First-principles data

Crystal; Symmetry; System; Functional; Remark; Result; expt.
AgCu2Sn; Cmcm; -; r2SCAN; -; calculated electronic band gap 0.0 eV; -
InN; F-43m, no. 216; -; HSE06; -; calculated electronic band gap 0.4 eV; band gap 0.61 eV (zincblende, direct)
(100)-oriented InCl surface; Cmcm, no. 63; film thickness 8.6 Å; PBEsol; -; electron affinity 3.6 eV; -
In3AlN4; Pm, no. 6; Zn substitutional on Al, 1 out of 4; r2SCAN+D3(BJ); -; energy of substitution 4.3 eV; -
ThCr2Si2-type BaPd2As2; I4/mmm, no. 139; Cs substitutional on Ba, 1 out of 5; PBEsol; -; density of electronic states g(E) within roughly 0.4 eV on either side of the Fermi level 0.568 states/eV per atom; -
MnFe2Ge; R-3m, no. 166; neutral Ge-on-Mn antisite defect, supercell of 32 atoms; PBE; doubtful; "density of electronic states g(E) within roughly 0.4 eV on either side of the Fermi level 0.739 states/eV per atom; spin polarization P close to the Fermi level 13.55 %; total spin magnetic moment of the cell 5.054 μB; maximum atom-resolved spin moment 2.623 μB"; -
α-SnO; P4/nmm, no. 129; freestanding sheet, 2L; PBE+D3(BJ); -; IP 4.5 eV; SnO (P4/nmm): ionisation energy 4.65 eV (film, p-type, measured in air, photoelectron spectroscopy in air)
Co; -; (111)-oriented film, t ≈ 8 Å, outermost Co atoms replaced with Ru; revPBE; -; magnetic moment 0.6 μ_B/atom; -